First-principles data

At the GGA-PBEsol level, Sc2RuPd [P4/mmm] shows a density of states within about 0.2 eV of the Fermi level of 0.307 states/eV per atom, a shear modulus (Hill average) of 62.61 GPa, a Young's modulus (Hill average) of 163.7 GPa, an elastic constant C11 of 245.5 GPa, an elastic constant C12 of 92.46 GPa and an elastic constant C13 of 92.44 GPa.
At the GGA-PBEsol level, PtZnIn [F-43m] shows a density of states within about 0.2 eV of the Fermi level of 0.396 states/eV per atom, a mean Fermi velocity of 10.28 10⁵ m/s, a shear modulus (Hill average) of 16.82 GPa, a Young's modulus (Hill average) of 48.08 GPa, an elastic constant C11 of 133.8 GPa and an elastic constant C12 of 103.8 GPa.
At the MS-B86bl level, Ti4AlAsN2 [P-6m2] shows a density of states within about 0.2 eV of the Fermi level of 0.444 states/eV per atom.
According to r2SCAN+D3(BJ)-ATM+SOC, HfTaB4 [Immm] has a density of states within about 0.2 eV of the Fermi level of 0.216 states/eV per atom.